crystal	space group	system	theory	remark	result
Mg2RhAu	P4/mmm	-	PBEsol	without LO-TO splitting	highest optical phonon frequency at Γ 354 1/cm
InGa5As3Sb3	Pm	neutral In_As center (site 3 of 3), 24-atom cell, from the pure elements	PBEsol	doubtful	E_form 1.51 eV
bridgmanite (magnesium metasilicate)	-	In_Mg center, 1 in 8	PET-OMat-S (machine-learned potential)	-	substitutional energy 5.01 eV
(100) V5GaAl2 surface	I4/mmm	7.3 Å film	HISS	-	D(E) averaged from about 0.2 eV below to about 0.2 eV above E_F 0.490 states/eV per atom
Ga2Al4N5P	P3m1	neutral P_Al center (site 4 of 4), 36-atom cell, from the pure elements	r2SCAN	-	E_form 5.92 eV
YSc5InN7	Cm	neutral Sc vacancy (site 4 of 5), 28-atom cell	r2SCAN	-	average outward breathing displacement of the defect's nearest neighbours 0.167 Å; largest displacement of a host atom 0.218 Å
TiBi	P4/nmm	2D form, 3 layers	rev-vdW-DF2	-	cleavage energy E_cl 0.40 J m⁻²
Bi2S2Te	R-3m	-	optB86b-vdW	doubtful	hole eff. mass (directional harmonic avg.) 2.010 mₑ
Cs3RbCd2Pb2	Pm	neutral V_Pb center (site 2 of 2), 32-atom cell	r2SCAN	-	average outward breathing displacement of the defect's nearest neighbours -0.152 Å; largest displacement of a host atom 0.402 Å
NiGeP3	Cc	neutral B_i center, 30-atom cell	LDA	-	D(E) averaged from about 0.4 eV below to about 0.4 eV above E_F 0.313 states/eV per atom
Rh2O3(II)-type aluminium oxide	-	Mo_Al center, 12.5% Mo	PBEsol	-	net magnetic moment of the simulation cell (spin only) 3 Bohr magnetons
ordered Ga0.25Al0.75Sb	Pmm2	neutral V_Al center (site 1 of 2), 32-atom cell, from the pure elements	MACE-MPA-0 (machine-learned potential)	-	E_form 1.54 eV